First-principles data

Formula	Symmetry	Case	Functional	Remark	Result
zinc-blende SiGe	F-43m	Tc on Si's site, an ordered alloy, net spin 1 μB at charge 0 and 0 μB at charge -1	HSE06	such energies were too low in their lab check	classical (Franck-Condon) emission energy for radiative electron capture at charge 0 0.60 eV; vertical absorption energy for exciting an electron from the defect at charge -1 to the conduction band 0.72 eV; vertical emission energy for radiative hole capture at charge state -1 0.37 eV; vertical photoionisation energy for hole release from charge state 0 0.49 eV
bare W(110) surface	-	S atom (bonded to 2 C, and to W of the surface) of intact adsorbed thiophene, 0.88 nm⁻² coverage	PBEsol ΔSCF on r2SCAN+rVV10 geometries	not checked against measurements; at best metastable, as a reacted form is lower	core-level S 2p3/2 binding-energy shift (relative to S bonded to 2 C in gaseous thiophene, after adding the adsorbate-free surface's work function) -1.64 eV
nitrogen substituting for oxygen in amorphous indium zinc oxide with In:Zn = 1:1	-	charge -1, as a nitride ion, with N bonded to Zn at 1.88 Å, Zn at 1.99 Å, Zn at 2.01 Å, In at 2.17 Å	r2SCAN	a learned potential made the glass	ω_max of the defect (harmonic, host fixed) 623 cm^-1; q_Bader of that N -1.53 e
amorphous SiO2 surface with an OH density of 4.1 nm⁻²	-	reaction O-H* + HfCp(NMe2)3 → O-Hf(C5H5)(NMe2)2* + HNMe2 (HfCp(NMe2)3 = (cyclopentadienyl)tris(dimethylamido)hafnium) at a full inhibitor layer of butyl(dimethylamino)dimethylsilane (bound by SiMe2(nBu)(NMe2) + H* → SiC6H15* + C2H7N; 2.1 per nm²), slab cell with a surface area of 1.45 nm²	optB88-vdW//r2SCAN+rVV10	not checked against measurements; a spectator ligand has slipped on or left its metal; one patch of a glass that a learned potential made; the slab has a lower form	reaction energy from the separated reactants to the adsorbed products -0.33 eV
an O vacancy near the interface of amorphous HfO2 on amorphous In2O3	-	4.2 Å into the amorphous HfO2 from interface 2, at a site bonded to 3 Hf, Fermi level at the VBM of amorphous In2O3, against O2 molecules	HISS	one site in one model; a lower structure may be missing; not checked against measurements	formation energy of the +2 charge state -1.31 eV
Mg and Ge co-doped wurtzite GaN (25% and 25% of cation sites, respectively)	-	zero stress, one Ga24Mg12Ge12N48 special quasirandom structure (SQS), single-domain	LDA	the same calculation in r2SCAN+rVV10 missed its lab check	d33 4.2 pm/V; d31 -2.0 pm/V; d15 -3.8 pm/V; effective piezoelectric coefficient d33,f of a clamped film along c 3.01 pm/V
two-atom system of uncharged F and Ba in free space	-	head-on approach along the lowest potential curve found, at the stated c.m. energy	scalar-relativistic CCSD(T)	not checked against measurements	minimum internuclear distance at a collision energy of 3000 eV 0.3266 angstrom
tetragonal perovskite BaTiO3	-	Y_Ba defect, Δμ_i = 0 for all elements, relative to the elemental phases	rev-vdW-DF2 with HSE06 band edges	the perfect host is probably unstable at 0 K; not checked against measurements	E_form (E_F at midgap) -1.65 eV; favoured charge state with the Fermi energy at the middle of the band gap 1 e